* gallium vacancy in the vicinity of the interface between a pseudomorphic Al0.25Ga0.75N layer and GaN(0001), 3.6 Å into GaN from interface 1, Ga-polarity (0001) face of GaN touching Al0.25Ga0.75N, 4 bonds to N: HSE06 (remark: one site in one model; a metastable level; the defect moves or rebonds away from this site; this method missed its lab check; includes rebonding) vertical transition level relative to the valence band maximum of GaN, q = +3 → +2 2.08 eV, energy gained by relaxing the defect in charge state +2 from the geometry of charge state +3 1.15 eV, vertical transition level relative to the valence band maximum of GaN, q = +2 → +3 -0.22 eV, energy gained by relaxing the defect in charge state +3 from the geometry of charge state +2 1.15 eV, mass-weighted distortion ΔQ (+3/+2) 14.3 amu^½ Å
* hydrogen interstitial in melt-quenched amorphous InGaZnO4 (270 K/ps), S1 (168-atom structural model): HSE06 + transition-state theory with r2SCAN prefactors (remark: a learned potential made the glass; the activation energy is too high, to judge by measurements) log10 D_0 (cm²/s), q = +1, 100–400 °C -0.9
* bare ruthenium (0001) substrate, band of the C-H stretch of CH3 bonded to N (the 5th highest in wavenumber of 7 such; 2 modes per cell) at the reacting site after the step Ta(NMe2)5 → Ta(NMe2)4* + NMe2*, lateral cell size 1.0 nm²: r2SCAN+rVV10 (remark: the product may have lower forms) average interatomic distance in the bonds that stretch 1.104 Å, Cartesian spring constant between the bonded atoms along the internuclear axis 26.7 eV/Å²
* amorphous In-Ga-Zn oxide (In:Ga:Zn = 3:2:1), O atom (bonded to 1 In and 2 Ga; to 1 In, 2 Ga and 1 Zn without the defect; 3.58 Å from the defect) at an O vacancy (charge +2; the missing O was bonded to 1 In and 2 Ga; nearest metals In at 2.2 Å, Ga at 2.4 Å, Ga at 3.2 Å, In at 3.7 Å and Ga at 3.8 Å): HSE06 on r2SCAN geometries (remark: such values missed their lab check; a learned potential made the glass) ¹⁷O quadrupole coupling constant (C_Q) 5.60 MHz
* reaction cyclo[CCHCHCHCH]* → cyclo[CCCHCHCH]* + H* on Al/Cu-terminated η2-CuAl(001) (axes b < c < a): optB88-vdW//rev-vdW-DF2 (remark: not checked against measurements) reaction energy with each species adsorbed separately 0.34 eV
* monoclinic P21/c Hf0.5Zr0.5O2 co-doped with Zn (3.12%) and W (3.12%) on the cation sublattice, zero stress, one Hf15Zr15ZnWO64 special quasirandom structure (SQS): PBEsol (remark: not checked against measurements) total energy difference with respect to the polar Pca2_1 polymorph -52.1 meV per formula unit
* Nb substituting for one Ni atom at a depth of 3.3 Å in Ni/Si-terminated NiSi(010), unit cell with b < a < c: rev-vdW-DF2 signed vertical distance of Nb above the clean slab's top atoms -3.18 Å, displacement Δr of Nb from its nominal lattice site 0.31 Å, Nb–Si nearest-neighbour distance 2.45 Å, Nb–Ni nearest-neighbour distance 2.68 Å, atoms-in-molecules (AIM) charge of niobium 0.77 e, max. host atom displacement 0.38 Å
* interstitial Ir in amorphous SiBCN containing 8% H, charge q = 0, average of all cells: PBEsol on r2SCAN geometries (remark: not checked against measurements; the glass is a bond-switching model; the guest binds to a flaw of the glass in some cells; charge or spin leaves the guest in some cells; an electronic state is unsure; may be too low, as a lower state was found; a lower path may be missing) barrier to diffuse 10 Å from its lowest-energy site 5.51 eV
* Co/Si-terminated CoSi2(110) slab with Sc substituted for one of its top-layer Si atoms: rev-vdW-DF2 (remark: this method missed its lab check on pure metals) energy to replace one silicon atom with scandium using the elemental solids as reservoirs -0.66 eV, ΔE_seg (this site minus the equivalent site at 3.8 Å depth) -0.84 eV
* hydroxylated hexagonal La2O3(0001) surface at a coverage of 10.0 OH nm⁻², Cl atom (in AlCl; bonded to Al) of the adsorbed product of the step O-H* + O-AlMeCl* → (O)2AlCl* + CH4 (earlier: AlMe2Cl monomer binds at O-H and loses Me as CH4), adsorbed at an areal density of 0.83/nm²: PBEsol ΔSCF on r2SCAN+rVV10 geometries (remark: not checked against measurements; one of several forms of this termination; the surface is metastable, as it has a lower form; the product may have lower forms; a little less sure, as it converged slowly) ΔBE Cl 2p3/2 vs. gaseous AlMe2Cl reference (Cl bonded to Al) -2.79 eV
* TS for the homogeneous vapor-phase exchange of ligands that converts SiBr3CH3 and Al(CH3)3 into SiBr2(CH3)2 and Al(CH3)2Br, on the S = 0 spin surface: ωB97X-D3(BJ) Si-Br distance (breaking bond) 2.35 Å, Mayer bond order for the Si-Br bond being cleaved 0.82, Al-C distance (breaking bond) 2.09 Å, Mayer bond order for the Al-C bond being cleaved 0.59, bond-forming Si···C distance 2.24 Å, forming-bond Si-C Mayer BO 0.61
* the product complex of the gas-phase ligand exchange RuH(O)F3 + SiH4 → RuH2(O)F2 + SiH3F, singlet: r2SCAN-D4//ωB97X-D3(BJ) (remark: not checked against measurements; a species has a lower, rearranged form) H(298 K) − ΣH(free reactants, 298 K) -155.5 kJ/mol